With r2SCAN+rVV10, we obtain for triclinic KBr₄ (space group P1̄) a Vzz(K) of 1.27 ×10²¹ V/m², a ηQ(K) of 0.52, a magnitude of e²qQ/h at the K site of 1.84 MHz and a highest NQR transition frequency for K of 0.963 MHz.
Calculations on monoclinic Mo₂Ti₄C₃Sb₃ (space group C2/c) with DFT-r2SCAN yield a Fermi-level DOS including spin-orbit effects of 0.45 per eV per atom.
Calculations on orthorhombic CoTaGe (space group Pnma) with DFT-r2SCAN yield a ΔEf of -0.4 eV per atom.
Calculations on orthorhombic V₂TaC (space group Cmcm) with DFT-r2SCAN yield an elastic constant C44 of 184 GPa, an elastic constant C55 of 189 GPa and an elastic constant C66 of 166 GPa.
Calculations on trigonal CoMg₂NaH₈ (space group P3̄m1) with r2SCAN shifted to the HSE06 gap yield a refractive index at 589 nm (E ⊥ c) of 1.92 and a refractive index along the c axis at 589 nm of 1.85.
Calculations on orthorhombic Cr₂O₂ClF (space group Pmm2) with r2SCAN+U+rVV10 yield a Vzz(Cl) of -10.7 ×10²¹ V/m², a ηQ(Cl) of 0.31, a magnitude of e²qQ/h at the Cl site of 21.2 MHz, a highest NQR transition frequency for Cl of 10.8 MHz, a Vzz(F) of 7.84 ×10²¹ V/m² and a ηQ(F) of 0.84.
Calculations on K3Co2Br8 (space group R-3m) with r2SCAN+U+rVV10 yield a max. atomic-sphere spin moment ms of 2.49 Bohr magnetons.
Calculations on orthorhombic AlMgF₅ (space group P2₁2₁2₁) with DFT-r2SCAN yield a Vzz(Mg) of -0.48 ×10²¹ V/m², a ηQ(Mg) of 0.33, a magnitude of e²qQ/h at the Mg site of 2.30 MHz, a highest NQR transition frequency for Mg of 0.676 MHz, a Vzz(Al) of -1.17 ×10²¹ V/m² and a ηQ(Al) of 0.85.
Calculations on tetragonal In₂AgY₂ (space group P4/mbm) with DFT-r2SCAN yield a ΔEf of -0.5 eV per atom.
With DFT-r2SCAN, we obtain for tetragonal CuRh₂Sb (space group I4/mmm) a nearest-neighbour Rh–Cu distance of 2.68 angstrom and a nearest-neighbour Rh–Sb distance of 2.68 angstrom.
Calculations on monoclinic Ag₃TeS₃ (space group P2₁/m) with DFT-r2SCAN yield an average Bader volume of Ag of 20.6 Å3, an average Bader volume of Te of 32.6 Å3 and an average Bader volume of S of 23.0 Å3.
With r2SCAN shifted to the HSE06 gap, we obtain for trigonal Ba₃Si₆O₁₂N₂ (space group P3̄) a static refractive index n(0) of 1.70, an optical permittivity ε_opt of 2.89, a refractive index n (λ = 589 nm) of 1.72, a static electronic birefringence of 0.012, a birefringence at a wavelength of 589 nm of 0.013 and an Abbe number (νd) of 67.